Computed values

Within DFT-LDA, ordered CuCrP0.5As0.5 [P4mm] is found to have a density of states within about 0.2 eV of the Fermi level of 0.474 states/eV per atom, a spin polarisation near the Fermi level of 2.47 % and a largest spin moment on one atom of 2.827 μB.
HfNbO4 [P-4m2] (under 6 GPa) was studied in revTPSS, where its density of states within about 0.2 eV of the Fermi level equals 0.663 states/eV per atom.
Within AM05+SOC, ThSn3 [Pm-3m] (on the lattice of ThRh3) (remark: doubtful) is found to have a density of states within about 0.2 eV of the Fermi level of 0.638 states/eV per atom and a mean Fermi velocity of 5.775 10⁵ m/s.
SrY2CoO5 [Immm] ((001) biaxial strain, ε = +1.2%) was studied in DFT (PBEsol), where its density of states within about 0.2 eV of the Fermi level equals 0.187 states/eV per atom, its spin polarisation near the Fermi level equals -53.07 %, its energy relative to the unstrained cell equals 3.352 meV/atom and its mean in-plane stress, positive in tension equals 3.439 GPa.
A 2D form of TaSnSe4 was studied in DFT (PBEsol), where its density of states within about 0.2 eV of the Fermi level equals 0.507 states/eV per atom.
TiRu [Pm-3m] (lattice parameters set to TiCo values) was studied in DFT-LDA, where its density of states within about 0.2 eV of the Fermi level equals 0.259 states/eV per atom and its mean Fermi velocity equals 7.849 10⁵ m/s.
Within DFT (PBEsol), MgCu2-type SrPt2 is found to have a density of states within about 0.2 eV of the Fermi level of 0.679 states/eV per atom, a shear modulus (Hill average) of 59.40 GPa, a Young's modulus (Hill average) of 155.7 GPa, an elastic constant C11 of 200.1 GPa, an elastic constant C12 of 105.3 GPa and an elastic constant C44 of 69.10 GPa.
ordered Zr0.5Ti0.5Si [Pmn21] was studied in MS2, where its density of states within about 0.2 eV of the Fermi level equals 0.261 states/eV per atom.